Crystal, Symmetry, measured, Functional, Total (electronic + ionic) dielectric constant
Ca₂RuH₆, Fm3̄m, -, r2SCAN, 10.9
AlVO₄ (aluminum orthovanadate), C2/m, -, r2SCAN, 19.6
CuBSeS, I2₁2₁2₁, -, r2SCAN, 9.6
Mg₄As₂O, I4/mmm, -, r2SCAN, 27.5
MgCdTe2, R3m, -, r2SCAN and r2SCAN+rVV10, 8.7
BeSnAsP, Cc, -, r2SCAN, 12.5
KPd₂O₃, R3̄m, -, r2SCAN, 8.1
AgIrF₅, C2/c, -, r2SCAN and HSE06, 5.0
SrAg₂SiSe₂S₂, C2, -, r2SCAN, 13.5
Cu₃PSe₃S, Cm, -, r2SCAN, 14.3
Y2HfO5, Pnma, -, r2SCAN, 21.0
FeSb3(PO4)6, R3, -, r2SCAN+U and HSE06, 6.7
V₂(SO₄)₃ (vanadium(III) sulphate), C2/c, -, r2SCAN+U and HSE06, 8.9
CsLi(NH2)2, P6222, -, r2SCAN, 12.1
BaInTaO₅, C2/c, -, r2SCAN, 39.8
β-LiUO₂(AsO₄), -, -, r2SCAN, 8.2
Cs₅Nb₂S₄Cl₉, Immm, -, r2SCAN and r2SCAN+rVV10, 5.8
SnGe₄Te₄Se, R3m, -, r2SCAN and r2SCAN+rVV10, 84.2
WSe₂ (tungsten(IV) selenide), P6̄m2, WSe2 (P63/mmc): static permittivity 16 (in the basal plane), r2SCAN and r2SCAN+rVV10, 11.3
alpha-germanium monotelluride, -, -, r2SCAN and r2SCAN+rVV10, 82.5
GaAlO₃, Pna2₁, -, r2SCAN, 13.1
CuZnPdF₆, P3̄1c, -, r2SCAN and HSE06, 6.0
NiRhTaO₆, P4₂nm, -, r2SCAN+U and HSE06, 46.5
ScSb₃Te₆, R3̄m, -, r2SCAN and r2SCAN+rVV10, 55.0